Calculated properties

Task: estimate the HSE06 result for one H substituting for O in amorphous In₂O₃ (site mean) (remark: a learned potential made the glass; not checked against measurements; in r2SCAN it would probably ionise first at most sites).
Answer: lowest barrier for a single H hop between metal atoms, charge state +1 1.77 eV

Q: What does HSE06 give for H_i in a-In-Zn-O (In:Zn = 1:3) (2-Zn environment, 14-site mean) (remark: a learned potential made the glass; not checked against measurements; in r2SCAN it would probably ionise first at some sites; a larger cell would probably lower r2SCAN's barrier at some sites)?
A: The lowest barrier for a single H hop between metal atoms, charge state -1 is 0.66 eV.

Task: estimate the HSE06 (relaxed in HSE06) result for an interstitial H2 molecule in amorphous In-Ga-Zn oxide (In:Ga:Zn = 3:1:1) (mean over sites beside voids) (remark: a learned potential made the glass; not checked against measurements).
Answer: minimum energy barrier for a single hop from H₂ to one H on a metal atom plus a hydroxyl, charge 0 0.56 eV and E_mig of the lowest-barrier single jump of H₂ at q = 0 1.08 eV

Q: What does DD-PBE0 give for interstitial H in amorphous InGaZnO4 of low density (5.24 g/cm³) (mean over sites) (remark: a learned potential made the glass; not checked against measurements)?
A: The lowest single-step proton hopping barrier between O atoms, charge state +1 is 0.75 eV.

Q: What does HSE06 give for an O vacancy holding one H in amorphous In-Zn oxide (In:Zn = 1:5) (4-Zn environment, 7-site mean) (remark: a learned potential made the glass; not checked against measurements; in r2SCAN it would probably ionise first at some sites)?
A: The lowest Eb, metal-bound H → OH, single hop, charge +1 is 1.39 eV.

Task: estimate the HSE06 result for an O vacancy holding one H in amorphous In-Ga oxide (In:Ga = 1:2) (3-site average, local environment 2 In + 1 Ga) (remark: a learned potential made the glass; not checked against measurements).
Answer: lowest Eb, metal-bound H → OH, single hop, charge +1 1.42 eV

Q: What does HSE06 (relaxed in HSE06) give for an O vacancy binding two H atoms in amorphous In-Ga-O (In:Ga = 3:1) (site mean) (remark: a learned potential made the glass; not checked against measurements; in r2SCAN it would probably ionise first at some sites; a larger cell would probably lower r2SCAN's barrier at most sites)?
A: The smallest single-jump barrier from two H on metal atoms to one on a metal and one in an OH group in the 0 charge state is 1.18 eV.

Task: estimate the DD-PBE0 result for interstitial H in amorphous In-Ga-Zn oxide (In:Ga:Zn = 3:1:2) (mean over sites) (remark: a learned potential made the glass; not checked against measurements).
Answer: lowest single-step proton hopping barrier between O atoms, charge state +1 0.70 eV

Task: estimate the HSE06 (relaxed in HSE06) result for H_O (one H on an O site) in amorphous In-Ga-Zn oxide with In:Ga:Zn = 1:2:1 (site mean) (remark: a learned potential made the glass; not checked against measurements; in r2SCAN it would probably ionise first at some sites).
Answer: lowest Eb, metal-bound H → OH, single hop, charge +1 1.31 eV and lowest barrier for a single H hop between metal atoms, charge state +1 1.64 eV

Task: estimate the HSE06 result for H_i in a-In-Ga-O (In:Ga = 1:5) (9-site average, local environment 1 In + 1 Ga) (remark: a learned potential made the glass; not checked against measurements; in r2SCAN it would probably ionise first at some sites).
Answer: lowest barrier for a single H hop between metal atoms, charge state -1 0.93 eV

Task: estimate the HSE06 result for interstitial H in amorphous In-Zn oxide (In:Zn = 1:1) (mean over sites) (remark: a learned potential made the glass; not checked against measurements; only 6 of 28 sites gave a value; in r2SCAN it would probably ionise first at some sites; a larger cell would probably lower r2SCAN's barrier at most sites).
Answer: lowest Eb, metal-bound H → OH, single hop, charge -1 0.89 eV

Q: What does DD-PBE0 give for H_i in a-Ga-Zn-O (Ga:Zn = 1:2) (site mean) (remark: a learned potential made the glass; not checked against measurements)?
A: The lowest single-step proton hopping barrier between O atoms, charge state +1 is 0.64 eV.

Task: estimate the DD-PBE0 result for an O vacancy binding two H atoms in amorphous Ga-Zn-O (Ga:Zn = 1:1) (site mean) (remark: a learned potential made the glass; not checked against measurements).
Answer: lowest barrier for a single H hop between metal atoms, charge state 0 1.05 eV, lowest activation energy Ea for forming H₂ from two metal–hydrogen bonds in one step (charge 0) 1.51 eV and smallest single-jump barrier from two H on metal atoms to one on a metal and one in an OH group in the 0 charge state 1.63 eV

Task: estimate the r2SCAN result for H interstitial in amorphous In-Ga-Zn-O (In:Ga:Zn = 5:1:3) (site mean) (remark: a learned potential made the glass; not checked against measurements).
Answer: lowest single-step proton hopping barrier between O atoms, charge state +1 0.71 eV

Q: What does HSE06 (relaxed in HSE06) give for oxygen vacancy (V_O) in amorphous gallium zinc oxide with Ga:Zn = 1:5 (site mean) (remark: a learned potential made the glass; not checked against measurements; in r2SCAN it would probably ionise first at most sites; a larger cell would probably lower r2SCAN's barrier at most sites)?
A: The lowest single-hop vacancy migration barrier, charge 0 is 1.69 eV.

Q: What does r2SCAN give for H_O (one H on an O site) in amorphous In-Ga-Zn oxide with In:Ga:Zn = 3:2:1 (site mean) (remark: a learned potential made the glass; not checked against measurements; in r2SCAN it would probably ionise first at some sites)?
A: The lowest Eb, metal-bound H → OH, single hop, charge +1 is 1.26 eV and the lowest barrier for a single H hop between metal atoms, charge state +1 is 1.60 eV.

Task: estimate the HSE06 result for H_i in a-Ga-Zn-O (Ga:Zn = 5:1) (1-Ga environment, 4-site mean) (remark: a learned potential made the glass; not checked against measurements).
Answer: lowest Eb, metal-bound H → OH, single hop, charge -1 1.36 eV

Q: What does DD-PBE0 give for an O vacancy in amorphous In-Zn oxide (In:Zn = 1:2) (mean over sites) (remark: a learned potential made the glass; not checked against measurements; only 12 of 28 sites gave a value; in r2SCAN it would probably ionise first at most sites; a larger cell would probably lower r2SCAN's barrier at most sites)?
A: The lowest single-hop vacancy migration barrier, charge 0 is 1.73 eV.

Task: estimate the HSE06 result for H interstitial in amorphous In-Ga-Zn-O (In:Ga:Zn = 2:1:3) (mean over 5 sites with 1 In + 1 Ga + 1 Zn around the hydroxyl's O) (remark: a learned potential made the glass; not checked against measurements).
Answer: lowest single-step proton hopping barrier between O atoms, charge state +1 0.46 eV

Task: estimate the r2SCAN result for an O vacancy in amorphous In-Ga-Zn oxide (In:Ga:Zn = 1:3:6) (mean over sites) (remark: a learned potential made the glass; not checked against measurements).
Answer: lowest single-hop vacancy migration barrier, charge +2 0.68 eV

Q: What does HSE06 give for missing oxygen atom in amorphous In-Ga-Zn oxide with In, Ga and Zn in the atomic ratio 4:1:1 (mean value for 4 oxygen sites, each 4-fold coordinated by indium) (remark: a learned potential made the glass; not checked against measurements)?
A: The lowest single-hop vacancy migration barrier, charge +2 is 0.67 eV.